First-principles data

compound  space group  system  theory  remark  vacuum work function [eV]
HfSeTe  P3m1  sheet, 2 layers  optB88-vdW  doubtful  5.01